DFT results

tetragonal SbSO (space group #139), ε_[110] = +2%, uniaxial
functional: DFT (PBEsol)
density of states within about 0.2 eV of the Fermi level: 0.115 states/eV per atom
energy relative to the unstrained cell: 4.096 meV/atom
uniaxial stress, positive in tension: 3.663 GPa